Calculated properties

## Co4 Ir1 Nb1 (F-43m, #216), Ni_Co, site fraction 1/16
HISS results
remark: doubtful: the cell isn't fully relaxed
density of states within about 0.4 eV of the Fermi level: 0.261 states/eV per atom
spin polarisation near the Fermi level: -36.35 %
net spin moment of the cell: 30.79 μB
largest spin moment on one atom: 2.249 μB

## Co1 Cu1 In2 (P6/mmm, #191)
r2SCAN results
density of states within about 0.4 eV of the Fermi level: 0.361 states/eV per atom
spin polarisation near the Fermi level: -25.40 %
largest spin moment on one atom: 1.645 μB

## Nb1 S4 Te4 W3 (Pm, #6)
r2SCAN results
density of states within about 0.4 eV of the Fermi level: 0.368 states/eV per atom

## Ca1 Hf2 N4 Sc1 (Imma, #74)
HSE06 results
density of states within about 0.4 eV of the Fermi level: 0.143 states/eV per atom

## AgAl5 (P3m1)
vdW-DF2 results
density of states within about 0.4 eV of the Fermi level: 0.367 states/eV per atom

## HfB2 (hafnium diboride) (P-3m1, #164)
HSE06 results
density of states within about 0.4 eV of the Fermi level: 0.077 states/eV per atom

## Al1 Ge1 Sc1 (I4/mmm, #139), Zn_Ge, site fraction 1/10
PBEsol results
density of states within about 0.4 eV of the Fermi level: 0.399 states/eV per atom

## B2 IrAl (Pm-3m)
vdW-DF3-opt1 results
density of states within about 0.4 eV of the Fermi level: 0.371 states/eV per atom

## Al4 C5 Zr2 (C2/m, #12), Cu_Al (site 2 of 2), site fraction 1/12
r2SCAN results
density of states within about 0.4 eV of the Fermi level: 0.251 states/eV per atom

## B4 Ga1 P5 (R3m, #160), neutral Li_i, supercell size: 30 atoms
r²SCAN+D3(BJ) results
density of states within about 0.4 eV of the Fermi level: 0.132 states/eV per atom

## As3 S1 Sn4 (Cmmm, #65), neutral B_i, supercell size: 32 atoms
r2SCAN results
density of states within about 0.4 eV of the Fermi level: 0.350 states/eV per atom

## As1 B4 N1 P2 (Cm, #8)
HISS results
density of states within about 0.4 eV of the Fermi level: 0.011 states/eV per atom

## Ag3 Pt3 Te8 (R-3m, #166)
PBEsol results
density of states within about 0.4 eV of the Fermi level: 0.525 states/eV per atom

## Ba2 In1 Sr1 (P4mm, #99)
r2SCAN results
density of states within about 0.4 eV of the Fermi level: 1.119 states/eV per atom

## ordered Sc3Hf0.5Zr0.5 (Pmm2, #25)
LDA results
density of states within about 0.4 eV of the Fermi level: 1.562 states/eV per atom

## Ag2 Sb1 Sn1 (P21/m, #11)
HSE06 results
density of states within about 0.4 eV of the Fermi level: 0.310 states/eV per atom

## Fe2 Nb1 V1 (P4/mmm, #123), neutral Vac_V, supercell size: 32 atoms
r2SCAN results
remark: doubtful
density of states within about 0.4 eV of the Fermi level: 0.845 states/eV per atom
spin polarisation near the Fermi level: 10.69 %
net spin moment of the cell: 21.7 μB
largest spin moment on one atom: 2.583 μB

## Ba1 Pd2 Zn2 (Fmmm, #69)
r2SCAN results
density of states within about 0.4 eV of the Fermi level: 0.353 states/eV per atom
Poisson's ratio (Hill average): 0.353
longitudinal speed of sound in a polycrystal: 3.411 km/s
transverse speed of sound in a polycrystal: 1.624 km/s
elastic Debye temperature: 197.4 K

## In1 O1 Y3 (Pm-3m, #221)
N12 results
density of states within about 0.4 eV of the Fermi level: 0.615 states/eV per atom

## Al3 Co1 Rh2 (P4/mmm, #123), neutral Rh_Co, supercell size: 24 atoms
LDA results
density of states within about 0.4 eV of the Fermi level: 0.315 states/eV per atom
net spin moment of the cell: 0.000 μB
largest spin moment on one atom: 0.000 μB

## Ag1 Au2 Sr5 (Fmmm, #69)
optB86b-vdW results
density of states within about 0.4 eV of the Fermi level: 0.647 states/eV per atom

## C5 Hf2 Nb1 Ti2 (R-3m, #166), neutral Ti_Nb, supercell size: 40 atoms
MS-B86bl results
density of states within about 0.4 eV of the Fermi level: 0.198 states/eV per atom

## C2 Hf3 N3 Ti2 (R-3m, #166)
r2SCAN results
density of states within about 0.4 eV of the Fermi level: 0.290 states/eV per atom

## Al1 C1 Ti3 (R-3m, #166)
r2SCAN results
density of states within about 0.4 eV of the Fermi level: 0.650 states/eV per atom

## C5 Nb2 W1 Zr2 (Cm, #8)
vdW-DF3-opt1 results
density of states within about 0.4 eV of the Fermi level: 0.314 states/eV per atom

## Sr5 Zn6 (C2/m, #12), Li_Zn (site 3 of 3), site fraction 1/18
r2SCAN results
density of states within about 0.4 eV of the Fermi level: 0.802 states/eV per atom

## Ge4 Mg1 Pd3 Sr2 (P-4m2, #115)
r²SCAN+SOC results
density of states within about 0.4 eV of the Fermi level: 0.456 states/eV per atom

## Mo2 S8 Ti1 W1 (Imm2, #44), neutral V_Mo, supercell size: 24 atoms
GFN1-xTB (tight binding) results
remark: doubtful: the cell, or its vacuum, may be too small for this result
density of states within about 0.4 eV of the Fermi level: 0.537 states/eV per atom

## ordered ScSe0.25S0.75 (Cmmm, #65), Cl_S (site 1 of 2), site fraction 1/12
LDA results
density of states within about 0.4 eV of the Fermi level: 0.531 states/eV per atom

## Ag1 La1 Y1 Zn1 (F-43m, #216), Au_Ag, site fraction 1/8
r2SCAN results
density of states within about 0.4 eV of the Fermi level: 0.881 states/eV per atom

## Ba2Zn3In4Sn (P-4m2)
HSE06 results
density of states within about 0.4 eV of the Fermi level: 0.339 states/eV per atom

## BaRhPt2Ga4 (R-3m), Pd substituting for Rh, 1 in 4
HSE06 results
density of states within about 0.4 eV of the Fermi level: 0.318 states/eV per atom